Computed values

crystal & symmetry & method & formation enthalpy [eV per atom] \\
\hline
Sr$_{2}$Pt$_{4}$P$_{3}$ & I$\bar{4}$m2 & r2SCAN & -1.04 \\